First-principles data

At the DFT (PBEsol) level, rhombohedral ordered In0.2Ga0.8N (space group R3m) (remark: without LO-TO splitting) shows a highest optical phonon frequency at Γ of 717 1/cm.

At the SevenNet-0 (machine-learned potential) level, VMo5Al2 (space group P-4m2) (remark: without LO-TO splitting) shows a highest optical phonon frequency at Γ of 311 1/cm.

According to DFT (PBEsol), TiAlCu2 (space group P4/nmm) (remark: without LO-TO splitting) has a highest optical phonon frequency at Γ of 315 1/cm.

According to DFT (PBEsol), tetragonal Y3O4Br (space group P4/mmm) (remark: without LO-TO splitting) has a highest optical phonon frequency at Γ of 556 1/cm.

At the DFT (r2SCAN) level, tetragonal InPt2TiSr (space group I-4m2) (remark: without LO-TO splitting) shows a highest optical phonon frequency at Γ of 209 1/cm.

According to DFT (r2SCAN), tetragonal B5N4P (space group I-4) ([001] axis strained uniaxially by +2.4%) (remark: without LO-TO splitting) has a highest optical phonon frequency at Γ of 1059 1/cm.

At the PET-OMat-S (machine-learned potential) level, rhombohedral Al3NiW2 (space group R-3m) (remark: without LO-TO splitting) shows a highest optical phonon frequency at Γ of 570 1/cm.

At the r2SCAN+rVV10 level, trigonal GeBi4Te7 (space group P-3m1) (shear strain of +1.5% between the [1-100] and [0001] directions) (remark: without LO-TO splitting) shows a highest optical phonon frequency at Γ of 152 1/cm.

At the DFT (PBEsol) level, cubic Zn5Sc (space group F-43m) (at the lattice parameters of ScCu5) (remark: without LO-TO splitting) shows a highest optical phonon frequency at Γ of 397 1/cm.

According to rVV10, MgSnO3 (space group P21/m) (+3% biaxial strain in the (001) plane) (remark: without LO-TO splitting) has a highest optical phonon frequency at Γ of 685 1/cm.

At the hybrid DFT (HSE06) level, cubic Ag3CrS4 (space group P-43m) (remark: doubtful; without LO-TO splitting) shows a highest optical phonon frequency at Γ of 393 1/cm.

At the DFT (r2SCAN) level, tetragonal CrNb2 (space group I4/mcm) (remark: without LO-TO splitting) shows a highest optical phonon frequency at Γ of 224 1/cm.